Calculations on (dimethylamino)dimethyl(3,3,3-trifluoropropyl)silane adsorbed on Mo(110) (clean surface) (lateral cell area: 1.12 nm²) with r²SCAN+rVV10 yield a shortest adsorbate–surface N–Mo distance (N of the adsorbate, Mo of the surface) of 2.45 angstrom, a maximum relative elongation of the molecule's Si–N bonds on adsorption of 5 % and a Bader net charge of the adsorbate of -0.18 e.